First-principles data

At the PBE level, the CoAg(11-20) surface (#187) (5.4 Å film) shows an average DOS within approximately ±0.2 eV of the Fermi level of 1.241 states/eV per atom, a spin polarisation in the vicinity of the Fermi level of -75.88 % and a maximum site-projected spin moment of 1.825 Bohr magnetons.
According to LDA, the tantalum metal(110) surface (#229) (11.6 Å film) has an average DOS within approximately ±0.2 eV of the Fermi level of 1.390 states/eV per atom.
According to r²SCAN+rVV10, the (110) surface of Co (Fm-3m) (3.7 Å film) has an average DOS within approximately ±0.2 eV of the Fermi level of 1.098 states/eV per atom, a spin polarisation in the vicinity of the Fermi level of -76.40 % and a maximum site-projected spin moment of 2.094 Bohr magnetons.
According to PBE, a (100) film of Ta2Ga3 (about 10 Å thick ({310} on the underlying cubic axes), with In for the outermost Ga) has an average DOS within approximately ±0.2 eV of the Fermi level of 0.570 states/eV per atom.
According to PBEsol, CsCl-type TmZn has an average DOS within approximately ±0.2 eV of the Fermi level of 5.516 states/eV per atom, an average vF of 0.640 10⁵ m/s, a spin polarisation in the vicinity of the Fermi level of -90.02 % and a maximum site-projected spin moment of 1.311 Bohr magnetons.
According to r2SCAN, the (010) surface of FeNiB2 (P21/m) (6.0 Å film) (remark: doubtful) has an average DOS within approximately ±0.2 eV of the Fermi level of 0.416 states/eV per atom.
At the r2SCAN level, the CoWP(001) surface (#62) (6.7 Å film) shows an average DOS within approximately ±0.2 eV of the Fermi level of 0.553 states/eV per atom.
At the PBEsol level, the elemental iron(001) surface (#225) (6.8 Å film) (remark: doubtful) shows an average DOS within approximately ±0.2 eV of the Fermi level of 1.953 states/eV per atom.
At the PBE level, the Ni3Sn(0001) surface (#194) (10.5 Å film) (remark: doubtful) shows an average DOS within approximately ±0.2 eV of the Fermi level of 0.845 states/eV per atom.
According to PBE, the Co2PtNi2(11-20) surface (#160) (6.4 Å film) has an average DOS within approximately ±0.2 eV of the Fermi level of 1.373 states/eV per atom, a spin polarisation in the vicinity of the Fermi level of -70.61 % and a maximum site-projected spin moment of 1.961 Bohr magnetons.
At the vdW-DF-cx level, the (010) surface of NiSi (Pmmn) (11.4 Å film) shows an average DOS within approximately ±0.2 eV of the Fermi level of 0.349 states/eV per atom.
According to PBE, the NbW2(001) surface (#139) (4.8 Å film) has an average DOS within approximately ±0.2 eV of the Fermi level of 2.038 states/eV per atom.
At the r2SCAN level, CoNi2 (P-3m1) shows an average DOS within approximately ±0.2 eV of the Fermi level of 1.003 states/eV per atom, an average vF of 3.599 10⁵ m/s, a spin polarisation in the vicinity of the Fermi level of -73.02 % and a maximum site-projected spin moment of 1.890 Bohr magnetons.
According to PW91, the (110) surface of AgSe (F-43m) (10.5 Å film) has an average DOS within approximately ±0.2 eV of the Fermi level of 0.931 states/eV per atom.
At the RPBE level, the NiMn(10-10) surface (#166) (7.7 Å film) (remark: doubtful) shows an average DOS within approximately ±0.2 eV of the Fermi level of 1.869 states/eV per atom.
According to PBEsol, the CoNi(10-10) surface (#166) (3.5 Å film) has an average DOS within approximately ±0.2 eV of the Fermi level of 1.388 states/eV per atom, a spin polarisation in the vicinity of the Fermi level of -76.74 % and a maximum site-projected spin moment of 1.873 Bohr magnetons.